Computed values

Task: estimate the DFT-HSE06 result for a-InGaZnO4:O_i (at a site where it rests at charge 0 as a peroxide ion, with O bonded to Ga at 1.91 Å, In at 2.63 Å, and O bonded to In at 2.17 Å, In at 2.24 Å) (remark: a learned potential made the glass; not checked against measurements, and a related check on crystals missed; the RPA puts such levels lower in energy; one site in one model; includes a lasting rearrangement of the glass).
Answer: transition level ε(0/−2) measured down from the CBM 1.04 eV